Computed values

compound	case	method	d_min(Na–Ga), q = +1 [Å]
GaAs	Na(i)	r2SCAN	2.61